First-principles data

Compound  Space group  Theory  Calculated E_g^dir [eV]
Cu2H3KO10S2  No. 12  HSE06  4.20